the gas-phase insertion Nb(CH3)3Cl2 + SiCl2 → Nb(SiCl2CH3)(CH3)2Cl2 by ωB97M-V//ωB97X-D3(BJ) (remark: this method missed its lab check on activation energies; a lower saddle may exist) -> ΔH‡ (298 K, singlet path, vs. separated reactants) 9.9 kJ/mol
otherwise H-saturated Ge(001)(2×1), reaction B2H6(g) → BH3* + BH3(g) (dissociative adsorption; one BH3 stays on the Ge atom) at the two atoms of one dimer (bare Ge and bare P), cell cross-section 2.56 nm² parallel to the surface by RPBE//r2SCAN+rVV10 (remark: not checked against measurements) -> adsorption energy of the reactant before it reacts (negative values mean binding) 0.18 eV, E_rxn (separated products vs. separated reactants) 1.38 eV, reaction energy at the most stable site found, from separated reactants to separated products 0.92 eV
Ti atom inserted into amorphous HfO2, defect charge +1, EF at mid-gap, mean over cells (lowest-energy site in each) by DD-PBE0 on r2SCAN geometries (remark: not checked against measurements; a learned potential made the glass; an electronic state is unsure; the glass settled further in some cells; charge or spin leaves the guest in some cells) -> incorporation energy relative to an isolated Ti atom -5.34 eV
(-111) surface of monoclinic HfO2, originally clean, then dosed with 0.8 HF per nm², recoil ejection of F from the surface, F recoil perpendicular to and away from the surface, site 0.81 Å below the outermost atom, 2 F–Hf surface bonds, cell area 1.31 nm², 0 K by r2SCAN molecular dynamics (remark: not checked against measurements; the fragment may still share charge with the slab where its flight was stopped) -> est. post-escape outward K.E. of F (recoil energy 8.47 eV) 0.08 eV
zinc blende GaP, technetium at the gallium position, charge -1, spin 1/2, about C3v symmetry, nucleus: P with 1 Tc at 2.33 Å and 3 Ga at 2.34 Å, 2.33 Å from the atom with the most spin by PBEsol on HSE06 geometries (remark: the isotropic part lacks core polarization; in a test radical the isotropic part was over 25% off the all-electron value) -> ³¹P isotropic hyperfine interaction a_iso 35.3 MHz, b(³¹P) (A∥ = a + 2b) 18.3 MHz
OOH* → OH* + O* on Pt(111) by harmonic transition-state theory on optB88-vdW//rev-vdW-DF2 (remark: the same calculation in rev-vdW-DF2 missed its lab check on barriers; no saddle was found on the path) -> log10 k_fwd (s⁻¹) at 200 °C 12.9, log10 k_fwd (s⁻¹) at 300 °C 13.0, log10 k_fwd (s⁻¹) at 400 °C 13.1, log10 of the backward rate constant in site⁻¹ s⁻¹ at 300 °C and unit coverages -2.1
Ta2N (ditantalum nitride) in P-3m1, suspended 0.58 nm diameter [2-1-10]-oriented nanowire, 6-atom Ta4N2 repeat unit, axial transport at 300 K by RPBE on rescaled r2SCAN geometries (remark: not checked against measurements) -> ballistic Landauer conductance 4.12 G₀, Sharvin conductance per unit area 1.20 ×10¹⁵ S/m², conductance per unit cross section relative to bulk in the ballistic limit 1.77, fraction of bulk conductivity at the same constant scattering time 1.80, percentage of ballistic conductance carried by majority-spin electrons 61 %
GaN (gallium nitride), (Be_{Ga} + Mn_{Ga}) complex, minimum-energy configuration at every charge state by r²SCAN (remark: not checked against measurements) -> lowest of the three principal elastic dipole components, charge -1, Fermi level pinned to the VBM (positive = lattice dilation) -9.3 eV, middle of the three eigenvalues of the elastic dipole P, charge state q = -1, Fermi level pinned at the VBM, P > 0 for expansion -7.1 eV, largest principal value of the elastic dipole tensor in charge state -1 with the Fermi level at the VBM (positive for lattice expansion) -5.0 eV
interstitial-type O defect near the boundary of non-crystalline ZrO2 on non-crystalline Al2O3, 4.3 Å into the amorphous ZrO2 from interface 1, bonded to 1 O + 2 Zr at charge +2, bonded to 3 Zr at charge -2, Fermi level at the VBM of amorphous ZrO2, against O2 molecules by HISS (remark: one site in one model; its depth differs with its charge; not checked against measurements) -> E^f (q = +1) -1.10 eV, E^f (q = -2) 5.70 eV
reaction Ru(C2H5)Cp(CO)2* → Ru(cyclo[CCHCHCHCH])(C2H5)(CO)2* + H* on Ru(0001) precovered with 7.5 NH per nm², 1.59 nm² of surface per periodic cell by harmonic transition-state theory on optB88-vdW//rev-vdW-DF2 (remark: the same calculation in rev-vdW-DF2 missed its lab check on clean surfaces' barriers; the layer has a lower arrangement that the search missed; may be too fast, as any rise to the separated fragments isn't counted) -> log10 k_fwd (s⁻¹) at 200 °C 6.1, log10 k_fwd (s⁻¹) at 300 °C 7.2, log10 k_fwd (s⁻¹) at 400 °C 7.9, log10 of the reactive sticking coefficient at 300 °C, neglecting site blocking by the layer 0.0
YAl3N4 in Cm, Ag_{Y} defect, atomically ordered alloy by r²SCAN (remark: the spin is unsure) -> N_unpaired (q = +2) 0.0, N_unpaired (q = 0) 2, N_unpaired (q = -1) 1, N_unpaired (q = -2) 0.0, local magnetic moment on the Ag atom in charge state 0, within its PAW sphere 0.39 μ_B, local magnetic moment on the Ag atom in charge state -1, within its PAW sphere 0.22 μ_B
regular Ge-Ge bond near the GeO2/Ge(001) interface (model 2), 0.3 Å into the Ge from interface 1, at a site bonded to 3 Ge + 1 O by HSE06 (remark: one site in one model) -> spin-only total magnetic moment of the supercell, charge state 0 0.00 μ_B, shortest distance across the site, Ge-Ge (charge state 0) 2.44 Å
clean a-Al2O3 slab, C atom (bonded to 3 H, and to Al of the surface) of intact adsorbed GaMe3, surface coverage 0.90 nm⁻² by PBEsol ΔSCF on r2SCAN+rVV10 geometries (remark: not checked against measurements; one small patch, and a learned potential made the glass; partly dissociated, with a bond stretched by over 18%; at best metastable, as a reacted form is lower) -> C 1s core-level shift relative to C bonded to 3 H and Ga in gas-phase GaMe3 0.06 eV
gas-phase dissociative electron attachment e⁻ + ScPhCl2 → ScPhCl + Cl⁻ by PBE0-D3(BJ)//ωB97X-D3(BJ) (remark: not checked against measurements) -> thermochemical threshold at 0 K 1.70 eV
ZnInGaO4 in R3m, K on In's site, ordered model, charge -2, no free-carrier scattering, 1e20 defects/cm³, averaged over directions by HSE06 (partly with r2SCAN force constants) + T-matrix and Boltzmann transport (remark: the same calculation in r2SCAN missed its lab check on dopants that give free carriers; the defect's scattering is probably a little low; the real, disordered material conducts heat much less well) -> lattice thermal conductivity κL at 300 K including only the force-constant perturbation of the defect 20.0 W m⁻¹ K⁻¹
4H-silicon carbide in P63mc, Pt_{i} defect, 4H polytype, charge -1, spin 1/2, about C1 symmetry, nucleus: Pt with 3 C at 2.01 to 2.30 Å and 5 Si at 2.13 to 2.60 Å, part of the defect, 2.13 Å from the atom with the most spin by HSE06 (remark: transition-metal guests' couplings missed their lab check) -> isotropic ¹⁹⁵Pt hyperfine coupling constant A_iso -24.7 MHz, axial hyperfine parameter b for platinum-195 (defined by A∥ = a + 2b) 19.0 MHz
bare Mo(110), surface Mo atom (bonded to 10 Mo, and to C of the adsorbate; level with the adsorbate-free surface's top heavy atom) beside intact adsorbed Pt(MeCp)Me3, coverage 0.89 per nm² by PBEsol ΔSCF on r2SCAN+rVV10 geometries (remark: its lab check passed, but had no case like this; partly dissociated, with a bond stretched by over 18%) -> Mo 3d5/2 core-level binding energy relative to EF (calibrated against one experimental peak) 227.72 eV, EB(Mo 3d5/2) − EB(substrate Mo 3d5/2) -0.17 eV
TiN(100) (clean surface), C atom (bonded to 3 H and Al) of intact adsorbed AlMeCl2, surface coverage 0.86 nm⁻² by r2SCAN+rVV10 -> d_min(C–H) 1.09 Å, longest C–H bond 1.10 Å, C–Al bond length 1.95 Å, height above the topmost non-hydrogen atom of the adsorbate-free surface 3.0 Å
O vacancy with added NH near the interface of monoclinic HfO2(001) on amorphous SiO2, defect depth 0.2 Å from interface 1, host m-HfO2 by HSE06 (remark: one site in one model; a metastable level; this method missed its lab check) -> Fermi level above the monoclinic HfO2 VBM at which charge states +1 and 0 have equal formation energy 0.77 eV
the reaction SiH4* → SiH3* + H* on Co/Si-terminated CoSi(100) precovered with 13.7 Si per nm², 1.17 nm² cell by optB88-vdW//rev-vdW-DF2 (remark: the same calculation in rev-vdW-DF2 missed its lab check on clean surfaces' barriers; it binds differently on the clean surface; the clean surface's value is doubtful) -> change in apparent activation energy relative to the clean surface, both measured from the gas phase 1.34 eV
F at the Σ11 (113)[1-10] STGB in fcc Al, Al-site substitution, solute areal density 2.52 nm⁻² by PBEsol + Landauer transport (remark: the same calculation in r2SCAN missed its lab check on pure metals' clean boundaries; may not be converged) -> ΔγGB (specific resistance change from the clean GB) 0.15 fΩ m², specific resistance 0.439 fΩ m², mean electron reflectance 40.0 %, area-normalized Landauer conductance 0.9100 ×10¹⁵ S/m²
W-O hydrolysis step in acidic wet etching of WO3 (modeled by the WO2(OH)-OWO2OH cluster) with aqueous H3O⁺, 6 more waters included explicitly, 1 mol dm⁻³ etchant, proceeds by hydrolysis by ωB97M-V/SMD//B3LYP-D4 (remark: this method missed its lab check; the change with temperature is unreliable; the metal has fewer neighbors than in many solids, so may react far more easily than its film; the metal may hold too few waters; ωB97M-V's barriers on metals are below measured ones; forms with a further bridge, which can be much lower, were left out) -> Gibbs energy of activation at 80 °C taken as the largest increase from the reactants or any preceding minimum 49.3 kJ/mol, log10 of the Eyring rate constant per bond (s⁻¹) at 80 °C and 1 M etchant 5.6, Gibbs energy of activation at 160 °C taken as the largest increase from the reactants or any preceding minimum 49.9 kJ/mol, log10 of the Eyring rate constant per bond (s⁻¹) at 160 °C and 1 M etchant 6.9
the gas-phase reaction Fe(C6H6)(chd) → Fe(chd) + C6H6, chd: 1,3-cyclohexadiene by a collision-limit estimate on CCSD(T)//PBE0-D3(BJ) (remark: not checked against measurements; a large T1 diagnostic; the program warned about an electronic state) -> log10 k∞ (s⁻¹), upper bound, 200 °C -14.2, log10 k∞ (s⁻¹), upper bound, 300 °C -8.2, log10 k∞ (s⁻¹), upper bound, 400 °C -3.9
amorphous In-Ga-Zn oxide (In:Ga:Zn = 2:3:1), O atom (bonded to 3 Ga; 3.64 Å from the defect) at interstitial H (charge -1; as a hydroxyl; nearest metals Zn at 2.3 Å, Zn at 2.4 Å, In at 2.6 Å, Ga at 2.6 Å and Ga at 2.7 Å) by r²SCAN (remark: not checked against measurements; a learned potential made the glass; metals trap two of the electrons, and in HSE06 such forms are almost never as stable as charge +1; includes a lasting rearrangement of the glass; without the cell's charged background, about 0.2 eV higher per unit of positive charge; with the core hole its sign may differ) -> O 1s binding energy shift in the initial-state approximation, relative to the O mean in the pristine film 0.66 eV, ΔEB(O 1s, initial state) with respect to the same site in the defect-free cell 0.20 eV
W4 cluster adsorbed on the clean (-111) surface of monoclinic ZrO2, lowest in energy among the heaped or upright isomers by r2SCAN+rVV10 -> shortest W-W internuclear distance in the cluster 2.31 Å, shortest bond length to surface O 2.11 Å, sum of the Bader charges of the cluster atoms 0.80 e, cluster-projected net spin moment, Hirshfeld scheme 1.6 μ_B, adhesion energy from a single-point free-cluster reference at the supported geometry (positive if bound) 7.79 eV
heterobilayer of WS2 stacked on polar α-In2Se3, √7×√7 on 2×2 cells, rotated by 19°, the polar layer strained to fit, the polar layer's dipole towards WS2, which lies on its fourfold side by optB86b-vdW (remark: not checked against measurements) -> conduction band offset of WS2 relative to the polar layer 0.704 eV, WS2 conduction band edge position versus the vacuum level outside the polar layer's bottom surface -5.111 eV
GaAs (gallium arsenide), W_{Ga} defect, charge -1, atom: As with 1 W at 2.43 Å and 3 Ga at 2.46 Å, 2.4 Å from the defect by HSE06 ΔSCF on r2SCAN geometries (remark: such values missed their lab check; one k-point can split like atoms by about 0.3 eV) -> ΔEB(As 3d) relative to the perfect crystal -0.59 eV
amorphous In-Zn oxide (In:Zn = 1:1), In atom (bonded to 5 O at 2.07 to 2.40 Å), defect-free, quenched sample 6 by r2SCAN with semicore states (remark: such values missed their lab check, which had only other elements; a learned potential made the glass) -> ¹¹⁵In quadrupolar coupling constant C_Q 362 MHz
gaseous PCl2(NiPr2), name: dichloro(diisopropylamino)phosphine by G0W0@ωB97X-D3(BJ)//ωB97X-D3(BJ) (remark: not checked against measurements) -> binding energy of occupied level 19, counted from the highest, with levels of like energy grouped 20.1 eV, binding energy of occupied level 20, counted from the highest, with levels of like energy grouped 20.4 eV, binding energy of occupied level 21, counted from the highest, with levels of like energy grouped 22.7 eV, binding energy of occupied level 22, counted from the highest, with levels of like energy grouped 24.0 eV, binding energy of occupied level 23, counted from the highest, with levels of like energy grouped 24.6 eV, binding energy of occupied level 24, counted from the highest, with levels of like energy grouped 25.4 eV
rs-Al0.67Sc0.33N with 8.33 cation% Ca and 8.33 cation% Ti, unstressed, disorder represented by a single Al24Sc16Ti4Ca4N48 quasirandom cell by r2SCAN+rVV10 -> effective number of nearest neighbors of Al 5.5, average length of bonds to Al 2.070 Å, effective number of nearest neighbors of Sc 5.8, average length of bonds to Sc 2.186 Å, effective number of nearest neighbors of Ca 5.8, average length of bonds to Ca 2.296 Å
an extra Au atom in organosilicate glass (SiCOH) with CH2 as a quarter of its bridges, charge 0, mean over cells by HSE06 on r2SCAN geometries (remark: not checked against measurements; the glass is a bond-switching model) -> overall barrier to travel 10 Å from the most stable position 0.67 eV
a-GaZnO (Ga:Zn = 5:1), O atom (bonded to 3 Ga at 1.83 to 1.93 Å), no defects, quench #3 by r2SCAN with semicore states (remark: such values missed their lab check; a learned potential made the glass) -> ¹⁷O C_Q 5.69 MHz